Cu7Ag (Fm-3m, no. 225) by r2SCAN → twice the first moment of the Eliashberg function α²F(ω) in r2SCAN 50 meV², logarithmic average phonon frequency ω_log in r2SCAN 16.7 meV